Hg3ZnSe2Te2 (Cmm2, orthorhombic) by DFT-r2SCAN -> mean atomic volume 30.6 Å3/atom
HgCuAuSiS4 (I-4, tetragonal) by PBEsol+D3 -> mean atomic volume 19.6 Å3/atom